Simulation summary

We ran PBEsol on volume diffusion of Hf in fcc Ir (remark: the same calculation in r2SCAN missed its lab check) and found that its energy of Hf in the substitutional position above its ground-state configuration there is 0.00 eV and its energy of the Hf_Ir–V_Ir pair relative to the most stable Hf state there is 1.75 eV.